## HfSi2C3 [P3m1]
DFT-HSE06 results
m_e*: 2.08 m0

## Ca3Se2Te [P-3m1]
DFT-r2SCAN results
m_e*: 0.39 m0

## orthorhombic Mg2Cd2Se3S [No. 44]
mBJ results
remark: doubtful
m_e*: 0.32 m0

## rhombohedral Sc2S2Se [No. 166]
r²SCAN+rVV10+SOC results
m_e*: 0.83 m0

## Mg2SiGeO6 [C2/m]
DFT-PBEsol results
m_e*: 0.35 m0

## tetragonal Li5AgIn2Al4Se12 [No. 82]
DFT-PBEsol results
m_e*: 0.23 m0

## B2Al4P3As3 [P3m1]
DFT-PBEsol results
remark: doubtful: the gap is so narrow that the bands may be inverted
m_e*: 0.19 m0

## orthorhombic SrCdC2N4 [No. 63]
DFT-PBEsol results
m_e*: 0.87 m0

## rhombohedral CdAlSbSe [No. 160]
DFT-PBEsol results
m_e*: 0.07 m0

## triclinic Cd2SnGeBr8 [No. 2]
r²SCAN+SOC results
m_e*: 0.52 m0

## trigonal KGaPH [No. 156]
DFT (LDA) results
m_e*: 0.15 m0

## rhombohedral sodium lithium bismuth chloride (NaLi2BiCl6) [No. 146]
DFT-r2SCAN results
m_e*: 1.12 m0